MgTi2Pt2 (space group P4/mbm), (100) surface, 3.8 Å film by HSE12s (remark: doubtful: it includes the strain energy of another functional's geometry) → surface energy 1.94 J/m2
Pd$_{2}$RhY$_{3}$Mg$_{3}$ (space group P-62m), (10-10) facet, 19.0 Å thick by DFT-HSE06 (remark: doubtful: it includes the strain energy of another functional's geometry) → surface energy 1.12 J/m2
NiFe$_{2}$Mn (space group R-3m), (11-20) facet, 4.9 Å thick by MEAM (force field) → surface energy 2.00 J/m2
In$_{2}$Pt$_{2}$Sr (space group C2/m), (010) facet, 8.8 Å thick by BEEF-vdW (remark: doubtful: it includes the strain energy of another functional's geometry) → surface energy 0.81 J/m2
HfTi4MoN6 (space group C2/m), (100) surface, 9.1 Å film by DFT-HSE06 (remark: doubtful: it includes the strain energy of another functional's geometry) → surface energy 2.53 J/m2
Co3Ag3Cu (space group R3m), (11-20) surface, 5.3 Å film by DFT-PBEsol → surface energy 1.54 J/m2
Rh$_{4}$CrTi$_{5}$ (space group P4/mmm), (110) facet, 4.2 Å thick by DFT-HSE06 (remark: doubtful: it includes the strain energy of another functional's geometry) → surface energy 2.11 J/m2
L10 PtV, (101) facet, 6.6 Å thick by PET-OMAD-S (machine-learned potential) → surface energy 2.34 J/m2
TaTiB$_{3}$ (space group Cmcm), (001) facet, 9.2 Å thick by optB88-vdW (remark: doubtful: it includes the strain energy of another functional's geometry) → surface energy 3.87 J/m2
cesium hydride (CsH) (space group P6$_{3}$/mmc), (10-10) facet, 14.9 Å thick by DFT (LDA) → surface energy 0.25 J/m2
B-tantala (space group C2/c), (001) facet, 13.4 Å thick by DFT (LDA) (remark: doubtful: it includes the strain energy of another functional's geometry) → surface energy 1.91 J/m2
Al$_{2}$Ga$_{2}$N$_{3}$P (space group R3m), (11-20) facet, 4.9 Å thick by DFT-HSE06 (remark: doubtful: it includes the strain energy of another functional's geometry) → surface energy 1.21 J/m2
TaMn (space group Pm-3m), (110) surface, 8.6 Å film by DFT-PBEsol → surface energy 3.20 J/m2
USiSe (space group I4/mmm), (100) facet, 3.9 Å thick by DFT-PBEsol → surface energy 1.28 J/m2
LiLaGe2 (space group Pnma), (001) surface, 21.5 Å film by DFT-PBEsol → surface energy 1.09 J/m2
YMnGe (space group P4/nmm), (100) surface, 11.8 Å film by DFT-r2SCAN (remark: doubtful) → surface energy 1.52 J/m2
AuCu5 (space group P-62m), (10-10) surface, 3.9 Å film by PET-MAD-S 1.6 (machine-learned potential) → surface energy 1.67 J/m2
FeSc$_{3}$C$_{4}$ (space group Immm), (010) facet, 8.6 Å thick by DFT-PBEsol → surface energy 2.66 J/m2
gallium(II) iodide (GaI$_{2}$) (space group C2), (100) facet, 8.2 Å thick by PET-OMat-S (machine-learned potential) → surface energy 0.02 J/m2
Ga$_{3}$CuTi$_{3}$ (space group C2/m), (100) facet, 9.8 Å thick by PET-OMat-S (machine-learned potential) → surface energy 1.87 J/m2
Zr2Ta2Rh (space group I4/mmm), (110) surface, 7.0 Å film by DFT-PBEsol → surface energy 2.21 J/m2
Ag3Cu2Al3 (space group R3m), (11-20) surface, 4.2 Å film by DFT-HSE06 (remark: doubtful: it includes the strain energy of another functional's geometry) → surface energy 1.02 J/m2
In2Te (space group P-3m1), (0001) surface, 16.6 Å film by DFT-HSE06 (remark: doubtful: it includes the strain energy of another functional's geometry) → surface energy 0.24 J/m2
rhombohedral indium(III) oxide, (11-20) facet, 5.5 Å thick by DFT-r2SCAN → surface energy 1.46 J/m2